{"compound": "Zr4GaGe", "space_group": "I422", "method": "DFT-r2SCAN", "Ga quadrupolar coupling constant CQ (absolute value) [MHz]": 40.7, "highest NQR transition frequency for Ga [MHz]": 20.3, "EFG Vzz (Ge) [×10²¹ V/m²]": 9.63, "(Vxx − Vyy)/Vzz at the Ge site": 0.00, "Ge quadrupolar coupling constant CQ (absolute value) [MHz]": 45.6, "highest NQR transition frequency for Ge [MHz]": 7.61}